formula; system; method; remark; result
oxygen at the asymmetric (10 -9 -1 7)/(5 -11 6 7) grain boundary with 22° misorientation in hexagonal close-packed ruthenium; lowest arrangement found, 6.75 solute atoms per nm²; LAK + Landauer transport; the same calculation in r2SCAN missed its lab check on pure metals' clean boundaries; "specific resistance added to the clean boundary's 0.267 fΩ m²; specific resistance 0.931 fΩ m²; mean electron reflection probability (incident from the (10 -9 -1 7) grain) 59.2 %; mean electron reflection probability (incident from the (5 -11 6 7) grain) 60.2 %; Landauer conductance per area 0.6414 ×10¹⁵ S/m²"
amorphous oxide of In and Ga in the atomic ratio 3:1; "O atom (bonded to 4 In; 3.10 Å from the defect) at interstitial H (charge -1; as H on metal; nearest metals Ga at 1.5 Å, Ga at 3.0 Å, In at 3.0 Å, Ga at 3.1 Å and Ga at 3.2 Å)"; LAK on r2SCAN geometries; "such values missed their lab check; a learned potential made the glass; usually not the lowest form at this charge"; quadrupole coupling C_Q of ¹⁷O 3.80 MHz
polar orthorhombic (Pca21) HfO2 with Zr on 75% of the cation sites, with the dopants filling adjacent cation planes in turn, normal to the polar phase's b axis; stress-free, Zr24Hf8O64 cell, single domain, axis 1 the long one and 3 along the polarization as counted from fluorite; r2SCAN+rVV10; not checked against measurements; "elastic constant C44 90 GPa; elastic constant C55 93 GPa; elastic constant C66 131 GPa"
hydrogenated amorphous SiCN with 39 atomic percent hydrogen (simulated as Si36N22C28H54); reaction Si-H + H2O → Si-OH + H2 of one molecule with one Si-H bond, at one 1.49 Å bond picked as typical, with the attacked Si bonded to 1 H, 1 N and 2 C, and the leaving H to 1 Si, in the product; r2SCAN+rVV10; the glass is a bond-switching model; "Bader charge of the attacked Si 2.95 e; Bader charge of the molecule's O -1.46 e"
shorted SrRuO3(001)/BaTiO3(001)/SrRuO3(001) MFM stack (tetragonal P4mm ferroelectric, RuO2 electrode termination); 17 cation planes thick, ending in BaO, cubic perovskite SrRuO3 strained to fit the film, abrupt single-domain model, with Pb in place of all the outermost cations at its top interface, polarized toward the top interface; spin-polarized r2SCAN+rVV10 on geometries relaxed without spin; "the same calculation in HSE06 missed its lab check; sensitive to spin"; "electron barrier (interface that the polarization points away from) 0.95 eV; electron barrier (interface that the polarization points toward) 0.27 eV; hole barrier (interface that the polarization points away from) 1.26 eV; hole barrier (interface that the polarization points toward) 1.93 eV"
a single Ru adatom at a close-packed step of Rh(100); -; transition-state theory on PBEsol; "the same calculation in r2SCAN+rVV10 missed its lab check on barriers; functionals disagree on its spin"; "rate per path of descending the step by a hop (25 °C) 3.1e-15 s⁻¹; rate per path of descending the step by a hop (100 °C) 8.3e-10 s⁻¹; rate per path of descending the step by a hop (250 °C) 0.0013 s⁻¹; rate per path of descending the step by a hop (400 °C) 3.4 s⁻¹"
polar o-HfO2 co-doped on the cation sublattice with Lu (6.25%) and Nb (6.25%); stress-free, one quasi-random Hf28Lu2Nb2O64 cell; GGA-PBEsol; not checked against measurements; "Hill bulk modulus 214 GPa; Hill shear modulus 110 GPa"
gas-phase dissociative electron attachment e⁻ + GeCl2(SMe2) → GeCl(SMe2) + Cl⁻; -; r2SCAN-D4//ωB97X-D3(BJ); not checked against measurements; thermochemical threshold energy at 0 K 0.43 eV